Computed values

When GaAlSSe2 (Cc) is calculated with PET-OMAD-S (machine-learned potential), the formation energy is -0.74 eV per atom.